Computed values

We ran rev-vdW-DF2 on a 2-atom Ir cluster adsorbed on Cl-passivated Si(100)-2×1, one Cl bonded to every dimer atom (energetically lowest form found, including reactive binding to the surface) (remark: the same calculation in r2SCAN+rVV10 missed its lab check; may include a change of the surface itself; an atom lies within the surface; it reacts with the surface, and a lower structure may well be missing) and found that its formation energy per metal atom (reference: bulk metal) is 1.26 eV and its E_bind per atom, free-atom reference (positive = stable) is 6.45 eV.
When tantalum cluster containing 3 atoms on alpha-cristobalite SiO2(101), single silanol density 4.9 per nm² (most stable configuration found, no reaction with the surface) is calculated with rev-vdW-DF2 (remark: the same calculation in r2SCAN+rVV10 missed its lab check; may include a change of the surface itself; a much lower form may have been missed; rests on an intact structure that is metastable against reacting with the surface), the formation energy per metal atom (reference: bulk metal) is 4.06 eV and the E_bind per atom, free-atom reference (positive = stable) is 4.20 eV.